Calculated properties

Within r²SCAN+rVV10, Ge(111):H, one H on each top Ge atom, after substituting Cl for 0.8 H per nm² (lateral cell area of 1.25 nm²) (remark: from a provisional projection) is found to have a mean Cl-Ge ICOHP for added chlorine bonded to 1 Ge of -5.84 eV and a mean Cl-Ge bond order (ICOBI) for added Cl bonded to 1 Ge of 0.83.